formula; symmetry; case; theory; result
Li2P2S6; C2/m; -; HSE; calculated lowest direct bandgap 3.22 eV
Li3Cu2SbO6; C2/c; compare: mixture; RPBE; "volume V from the Hammer–Hansen–Nørskov functional (RPBE) 10.64 Å3/atom; RPBE formation energy -1.244 eV/atom; largest magnetic moment on any atom in GGA-RPBE 0.40 Bohr magnetons"
β-VO(PO4); -; -; r²SCAN; "ion-clamped dielectric constant 4.15; frequency of the softest optical mode at the Brillouin-zone center 32 cm^-1; wavenumber of the highest vibrational mode at the Brillouin zone center with TO–LO splitting 1184 cm^-1"
SrPdIn; Pnma; -; r²SCAN; "width of the photon-energy range with indefinite permittivity 0.00 eV; chroma in the L*a*b* color space 3; perceptual lightness L* 78; a* value -2; yellowness (b*) -1; lowest plasma energy ħω_p over all polarisations 2.99 eV"
SrTlIn3; I-4m2; -; r²SCAN; formation energy from the elements -0.35 eV/atom
SnP2S7; C2; -; r²SCAN+rVV10; formation energy from the elements -0.30 eV/atom
BiTeO3F; P21; -; r²SCAN+rVV10; formation energy from the elements -1.54 eV/atom
AcRu2In2B; Cmcm; -; r²SCAN; magnetic moment 0.00 μB/atom
NaZnP; P-6m2; -; r²SCAN; ε(0) 13.4
TlGeI2Cl; Cc; -; r²SCAN+rVV10; volume per atom 35.6 Å3/atom
FeB-type ZrSi; -; -; GGA-PBEsol; constant-volume pressure rise per kelvin at 300 K from DFT-PBEsol 3.22 MPa/K
Rb2Nb2OSe5; P21; -; r²SCAN+rVV10, an upper bound; energy barrier for polarization reversal 53.5 meV atom⁻¹
RbTaMoO6; Cc; -; r²SCAN; "volumetric mass density 5.33 g/cm3; signed distance to the hull of all other phases (positive above) -10 meV atom⁻¹; cohesive energy of the solid 6.08 eV/atom"
Ge(SeO3)2; P21/c; -; r²SCAN; ε(0) 7.4
Na4P2Se6; Cmce; -; r²SCAN+rVV10; calculated Kane parameter Ep for the transition across the lowest direct bandgap 0.62 eV
BaAu3Ga; P4/nmm; -; r²SCAN; magnetic moment 0.00 μB/atom
KNbCl6; I-4; -; r²SCAN+rVV10; calculated lowest direct bandgap 2.49 eV
MgPt2Zn; I4/mmm; -; r²SCAN; "volumetric mass density 13.52 g/cm3; signed distance to the hull of all other phases (positive above) -2 meV atom⁻¹; cohesive energy of the solid 4.42 eV/atom; electronic density of states at the Fermi level N(EF) 0.22 per eV per atom"
Pd3TlPbS2; R-3m; -; r²SCAN; magnetic moment 0.00 μB/atom
alpha-PbO; P4/nmm; -; r²SCAN+rVV10, an upper bound; "ferroelectric double-well depth 0.0 meV atom⁻¹; energy barrier for polarization reversal 0.0 meV atom⁻¹"
Mg2InB3; R-3m; -; r²SCAN; magnetic moment 0.00 μB/atom
KPS2; C2/c; -; HSE06+D3; "calculated lowest direct bandgap 2.07 eV; volumetric mass density 2.05 g/cm3"
In2ICl; R-3m; -; DD-RSH-CAM with spin-orbit coupling; calculated band gap Eg 1.40 eV
rhombohedral double perovskite Ba2BiTaO6; -; -; a calculation of effective masses (r²SCAN on HSE06's structure, without spin-orbit coupling); depth of the highest opposite-spin valence state below the valence band maximum 0.00 eV